DFT results

BaCaSrFeO6 [I-4] by PET-OMat-S (machine-learned potential) => mixing energy relative to Ba2SrFeO6 and Ca2SrFeO6 in the I4/m structure 24.35 meV per atom